compound	space group	case	method	remark	result
Y₀.₂₆₇La₀.₇₃₃Ir₃B₂	P6/mmm	random substitutional alloy	r2SCAN	-	mixing energy 3.9 meV/atom; interaction parameter 0.119 eV per shared site; density 14.56 g/cm³; volume above Vegard's law 0.1 %
CdGa₄Sb₄Se	R3m	missing cadmium atom (VCd)	HSE06	-	transition level above valence band (0/-1) 0.03 eV; transition level below conduction band (0/-1) 0.77 eV; transition level above valence band (-1/-2) 0.11 eV; transition level below conduction band (-1/-2) 0.69 eV
SrCa15	P4/mmm	(114) surface, ending in SrCa15 over SrCa15	r2SCAN	-	surface energy 0.50 J/m²
Ag₁.₀₈₃Cu₁.₉₁₇PSe₄	Pmn2₁	random substitutional alloy	r2SCAN	-	formation energy -0.17 eV per atom
PbSb₂Te₄	R3̄m	-	r2SCAN+rVV10	-	layer electron affinity 4.23 eV; layer thickness between outermost nuclei 11.20 Å; layer strain when freed -0.4 %; layer spacing in the crystal 14.10 Å; shortest contact between layers 3.87 Å
calcium magnesium pyrophosphate	P1̄	substitutional lithium on the magnesium site (LiMg)	r2SCAN with HSE06 band edges	further charges may be stable	zero phonon line (electron capture at charge 0) 5.39 eV; relaxation energy (electron capture at charge 0) 1.64 eV; mean phonon energy (electron capture at charge 0) 76 meV; lower bound on the Huang Rhys factor (electron capture at charge 0) 21.8; classical barrier to nonradiative capture (electron capture at charge 0) 2.13 eV; emission peak if radiative (electron capture at charge 0) 3.75 eV
AgNO3	R3c	Ca on Ag's site	HSE06	further charges may be stable	transition level above valence band (+1/0) 2.87 eV; transition level below conduction band (+1/0) 0.71 eV
Ba2NbWO6	Fm-3m	(110) surface, ending in half a plane of O over Ba2NbWO2, from the bulk band edges	r2SCAN+U	-	electron affinity 3.27 eV
L10 TiRh	-	(001) surface plane, top layer Ti, then Rh	r2SCAN	-	work function 3.71 eV
tetragonal barium titanate	-	substitutional fluorine on the oxygen site (FO), 1b site (0.5, 0.5, 0.04)	HSE06	further charges may be stable; By its imaginary polar vibration the perfect crystal would distort at 0 K, and these numbers are for the undistorted form	transition level above valence band (+1/0) 3.01 eV; transition level below conduction band (+1/0) 0.34 eV
ZrAl₈C₇	R3̄m	dilute substitutional oxygen on the carbon site (OC)	r2SCAN	-	heat of solution at saturation -0.14 eV; change of volume -5.2 Å³ per solute atom
MgBeSn₂As₄	I4̄	(001) surface plane, top layer a half-occupied layer of As, then BeSn, from the bulk band edges	HSE06	-	electron affinity 4.24 eV
elpasolite Cs₂NaErCl₆	-	self-trapped hole (STH)	r2SCAN+rVV10	-	trapping energy 0.93 eV; level above valence band 2.77 eV; distortion energy 1.84 eV
YAl₃C₃	P6₃/mmc	(101̄0) surface plane, top layer Al₂C (out of Al₃C₃), then AlC₂ (out of Al₃C₃) and 2 Y, from the bulk band edges	HSE06	-	ionization potential 3.94 eV
InF2	C2/c	(11-1) surface, ending in half a plane of In over F	r2SCAN	-	surface energy 0.47 J/m²
bixbyite indium oxide	Ia3̄	nitrogen in an interstitial position (Nᵢ)	HSE06	further charges may be stable	transition level above valence band (+3/+2) 1.04 eV; transition level below conduction band (+3/+2) 1.55 eV; transition level above valence band (+2/+1) 1.86 eV; transition level below conduction band (+2/+1) 0.73 eV; transition level above valence band (+1/0) 2.14 eV; transition level below conduction band (+1/0) 0.45 eV
K₂Ag₄S₃	C2/m	substitutional barium on the potassium site (BaK), Wyckoff site 4i, x = 0.17, y = 0, z = 0.34	r2SCAN with HSE06 band edges	-	transition level above valence band (+1/0) 0.86 eV; transition level below conduction band (+1/0) 0.02 eV
BaZrSiO₅	C2/c	(130) surface plane, top layer 2 O, then O	r2SCAN	-	outer atoms move out from slab middle (O) -0.16 Å
orthorhombic distrontium silicide	-	substitutional barium on the strontium site (BaSr), 4c site at fractional coordinates (0.02, 0.25, 0.17), growth optimized for forming this defect	r2SCAN with HSE06 band edges	-	formation energy with Fermi level in mid gap 0.10 eV
rutile-type cobalt(II) fluoride	-	(101) surface plane, top layer F, then Co, from the bulk band edges	HSE06	-	ionization potential 7.72 eV
SrMg₂Bi₂	P3̄m1	(101̄1) surface plane, top layer Mg, then Bi	r2SCAN+rVV10	-	outer atoms move out from slab middle (Mg) -0.43 Å
Cs₂LiScCl₆	R3̄m	chlorine interstitial (Clᵢ)	HSE06	-	transition level above valence band (+1/-1) 2.03 eV; transition level below conduction band (+1/-1) 3.38 eV
Zn₀.₇₄₃Cd₀.₂₅₇Te	F4̄3m	random substitutional alloy	r2SCAN+rVV10	-	mean nearest neighbour distances (Cd–Te) 2.80 Å; mean nearest neighbour distances (Zn–Te) 2.64 Å
Cu₂InBSe₄	I4̄	(101) surface plane, top layer Cu, then Se, from the bulk band edges	r2SCAN	-	electron affinity 4.16 eV
ordered SiSe₀.₅S₁.₅	Cm	substitutional fluorine on the selenium site (FSe)	DD-RSH-CAM	-	transition level above valence band (+1/0) 1.84 eV; transition level below conduction band (+1/0) 2.62 eV; transition level above valence band (0/-1) 3.06 eV; transition level below conduction band (0/-1) 1.40 eV
monoclinic zirconia	-	vacancy–titanium complex (VO–TiZr)	HSE06	-	binding energy (positive if they attract) (Ti_Zr(+1) + v_O(+2) → Ti_Zr–v_O(+3)) 0.35 eV; binding energy (positive if they attract) (Ti_Zr(0) + v_O(+2) → Ti_Zr–v_O(+2)) 0.51 eV; binding energy (positive if they attract) (Ti_Zr(0) + v_O(+1) → Ti_Zr–v_O(+1)) 0.99 eV; binding energy (positive if they attract) (Ti_Zr(-1) + v_O(+1) → Ti_Zr–v_O(0)) 0.53 eV; binding energy (positive if they attract) (Ti_Zr(-1) + v_O(0) → Ti_Zr–v_O(-1)) 0.14 eV
cubic Laves phase TmIr₂	-	(100) surface plane, top layer Tm, then 2 Ir	r2SCAN	-	work function 3.39 eV
TiTaO₄	Cmmm	(010) surface plane, top layer O, then TiTaO₂	r2SCAN	-	tensile surface stress averaged over directions 1.7 N/m
SrPtAuSn₂	P4/nmm	(101) surface plane, top layer a half-occupied layer of Sr, then AuSn	r2SCAN	-	tensile surface stress averaged over directions 0.7 N/m
CaAlB₃O₇	Cmme	(010) surface plane, top layer CaO, then BO, from the bulk band edges	r2SCAN	-	ionization potential 5.80 eV
α-PbO2-type germanium dioxide	Pbcn	missing germanium atom (VGe)	r2SCAN with HSE06 band edges	further charges may be stable	zero phonon line (hole capture at charge -2) 2.13 eV; relaxation energy (hole capture at charge -2) 0.60 eV; mean phonon energy (hole capture at charge -2) 56 meV; lower bound on the Huang Rhys factor (hole capture at charge -2) 10.7; classical barrier to nonradiative capture (hole capture at charge -2) 0.98 eV; emission peak if radiative (hole capture at charge -2) 1.53 eV
C10H10N2S6Zn	C2/c	Zn vacancy	r2SCAN+rVV10 with HSE06 band edges	further charges may be stable	unpaired electrons (charge 0) 0.00; unpaired electrons (charge -1) 1; unpaired electrons (charge -2) 0.00